amorphous oxide of In and Ga in the atomic ratio 1:5, Ga atom (bonded to 4 O; 3.55 Å from the defect) at an O vacancy (charge +2; the missing O was bonded to 3 Ga; nearest metals Ga at 2.2 Å, Ga at 2.6 Å, Ga at 2.9 Å, Ga at 3.1 Å and Ga at 3.1 Å)
functional: r2SCAN
remark: such values missed their lab check; a learned potential made the glass
⁷¹Ga quadrupolar coupling constant C_Q: -22.3 MHz
asymmetry parameter η of the electric field gradient tensor: 0.72